DFT results

Chlorine substituting for sulfur (Cl_S) (site 4 of 4) in tantalum tungsten sulfide (TaW3S8) (Imm2) (1/16 substitution) was studied in r2SCAN+D3(BJ), where its density of states within about 0.4 eV of the Fermi energy equals 0.156 states/eV per atom.

A neutral vacant tungsten site (Va_W) in WNi3 intermetallic (I4/mmm) (calculated in a cell of 36 atoms) was studied in HSE06, where its density of states within about 0.4 eV of the Fermi energy equals 0.383 states/eV per atom.